{"formula": "bare TiN(100)", "case": "reaction RuCpEt(CO)2 → Ru(C5H5)Et(CO)* + CO* (RuCpEt(CO)2 = dicarbonyl(cyclopentadienyl)(ethyl)ruthenium) at a full inhibitor layer of bis(dimethylamino)dimethylsilane (bound by SiMe2(NMe2)2 → SiC4H12N* + C2H6N*; 1.1 per nm²), less one molecule per cell,, 1.78 nm² cell, gas at 10 Pa", "xc": "transition-state theory on rev-vdW-DF2//r2SCAN+rVV10", "remark": "not checked against measurements; an unconfirmed saddle; other bonds change too; with estimated vibrations", "log10 of the first-order rate constant for reaction of the adsorbed species, in s⁻¹, at 250 °C": 8.3}